First-principles data

| crystal | method | remark | diffusion activation energy along [1-30], including any defect formation [eV] |
|---|---|---|---|
| chlorine grain-boundary diffusion along the CSL Σ5 (310)[001] symmetric tilt boundary in face-centred cubic rhodium | PBEsol | the same calculation in r2SCAN missed its lab check | 1.37 |